Within r²SCAN-D4//ωB97X-D3(BJ), e + Ti(O)H → H + TiO+ + 2e (dissociative ionization, gas phase) (remark: not checked against measurements) is found to have a thermochemical threshold energy at 0 K of 9.40 eV.
gaseous InMe2(NEt2) (name: (diethylamido)dimethylindium) was studied in ωB97M-V without VV10//ωB97X-D3(BJ) (remark: not checked against measurements), where its mean static electronic polarizability equals 18.5 Å³.
Within r2SCAN, a Zn atom (bonded to 4 O; 2.43 Å from the defect) at an O vacancy (charge +2; the missing O was bonded to 1 In and 3 Zn; nearest metals Zn at 2.1 Å, In at 2.2 Å, Zn at 2.3 Å, Zn at 2.4 Å and In at 3.4 Å) in non-crystalline In-Zn oxide of metal composition In:Zn = 1:3 (remark: not checked against measurements; a learned potential made the glass; includes a lasting rearrangement of the glass; without the cell's charged background, about 0.2 eV higher per unit of positive charge; with the core hole its sign may differ) is found to have an initial-state Zn 1s binding-energy shift (relative to its element's mean in the defect-free film) of 0.29 eV and an initial-state Zn 1s binding-energy shift (relative to the same atom without the defect) of 0.42 eV.
Ta2OsB2 in P4/mnc (cell and coordinates from the r²SCAN meta-GGA) was studied in HSE06 + Boltzmann transport with a constant mean free path (remark: not checked against measurements), where its transverse orbital magnetoresistance Δρ/ρ (averaged over three axes, with field times mean free path at 100 T nm) equals 4.0 %, its transverse orbital magnetoresistance Δρ/ρ (averaged over three axes, with field times mean free path at 1000 T nm) equals 86 %, its longitudinal orbital magnetoresistance Δρ/ρ (averaged over three axes, with field times mean free path at 100 T nm) equals 2.3 % and its longitudinal orbital magnetoresistance Δρ/ρ (averaged over three axes, with field times mean free path at 1000 T nm) equals 35 %.